Calculated properties

Calculations on Rh4TiZr3 (P4/mmm, No. 123) with DFT-r2SCAN (remark: doubtful: the k-mesh, or the interpolation on it, may be too coarse) yield a lattice constant a of 3.155 Å and a lattice constant c of 13.57 Å.
Calculations on In6SnP4As2Sb (C2) (close pair) with DFT-r2SCAN yield a lattice constant a of 6.101 Å, a lattice constant b of 42.40 Å, a lattice constant c of 6.125 Å and a shortest distance between the two Sn atoms of 4.242 Å.
With r2SCAN+D3(BJ), we obtain for a Se_Bi center (site 3 of 4) in BiBr (P-1, No. 2) (1 out of 16) a lattice constant a of 4.317 Å, a lattice constant b of 6.960 Å, a lattice constant c of 19.41 Å, a mean distance from the doped site to its 3 nearest neighbours of 2.801 Å and a change in volume per atom of -1.259 %.
Calculations on a Ge_In center (site 5 of 5) in SnIn5Sb3Te (P1, No. 1) (1 out of 15) with DFT-r2SCAN yield a lattice constant a of 6.585 Å, a lattice constant b of 8.048 Å, a lattice constant c of 8.049 Å, a mean distance from the doped site to its 4 nearest neighbours of 2.780 Å and a change in volume per atom of -0.445 %.
Calculations on Bi5SbS4Te5 (Cm) with r2SCAN+D3(BJ) yield a lattice constant a of 20.39 Å, a lattice constant b of 4.212 Å, a lattice constant c of 13.77 Å, a density of 6.932 g/cm³, a mean distance to the nearest neighbour of 2.860 Å and a β of the conventional cell of 128.5 °.
With r2SCAN+D3(BJ), we obtain for WMo3Se8 (P-6m2) a lattice constant a of 3.300 Å and a lattice constant c of 26.06 Å.
Calculations on MgKSbCl6 (P312, No. 149) with DFT-HSE06 yield a lattice constant a of 6.748 Å, a lattice constant c of 6.945 Å, a density of 2.413 g/cm³, a mean distance to the nearest neighbour of 2.612 Å and a mean distance from Cl to its 2 nearest neighbours of 2.591 Å.
Calculations on a Hf_Ti center in In5Ti2 (P4/mbm, No. 127) (1 out of 8) with DFT-r2SCAN yield a lattice constant a of 10.07 Å, a lattice constant c of 2.999 Å, a mean distance from the doped site to its 12 nearest neighbours of 3.050 Å and a change in volume per atom of 1.094 %.
With DFT-r2SCAN, we obtain for a Mo_Ta center in trirutile VTa2O6 (1 out of 8) (remark: not the ground state) a lattice constant a of 4.757 Å, a lattice constant c of 9.062 Å, a mean distance from the doped site to its 6 nearest neighbours of 2.045 Å and a change in volume per atom of -1.155 %.
With r2SCAN+rVV10, we obtain for a P_Se center (site 3 of 5) in W3NbSe5Te3 (P3m1, No. 156) (1 out of 15) a lattice constant a of 3.398 Å, a lattice constant c of 27.08 Å, a mean distance from the doped site to its 3 nearest neighbours of 2.420 Å and a change in volume per atom of -0.813 %.
With DFT-r2SCAN, we obtain for Cd2HgSeTe2 (Cm) a lattice constant a of 15.06 Å, a lattice constant b of 4.552 Å and a lattice constant c of 6.404 Å.
With DFT-HSE06, we obtain for ZnCdS2 (P-4m2, No. 115) a lattice constant a of 3.979 Å, a lattice constant c of 11.41 Å, a density of 4.446 g/cm³, a mean distance to the nearest neighbour of 2.430 Å and a shortest distance between two atoms of 2.371 Å.
Calculations on LaBa2O3 (Immm, No. 71) with DFT-r2SCAN yield a lattice constant a of 3.768 Å, a lattice constant b of 5.368 Å, a lattice constant c of 11.59 Å, a density of 6.541 g/cm³, a mean distance to the nearest neighbour of 2.590 Å and a shortest distance between two atoms of 2.483 Å.
With DFT-PBEsol, we obtain for a (100)-cut slab of AlRu4Ti3 (approximately 9 Å thick, {110} in cubic notation) a lattice constant a of 4.281 Å, a lattice constant b of 12.12 Å, a mean distance to the nearest neighbour of 2.538 Å and a height between the outermost atoms of 6.436 Å.
With DFT-r2SCAN, we obtain for a Nb_Si center in β-Si3N4 (with 4.17% niobium) a lattice constant a of 7.622 Å, a lattice constant c of 2.934 Å, a mean distance from the doped site to its 4 nearest neighbours of 1.977 Å and a change in volume per atom of 1.816 %.
With DFT-r2SCAN, we obtain for Li substituting for Al in B2 RhAl (Pm-3m) (1 in 16) a lattice constant a of 2.971 Å, a mean distance from the doped site to its 8 nearest neighbours of 2.599 Å and a change in volume per atom of -0.636 %.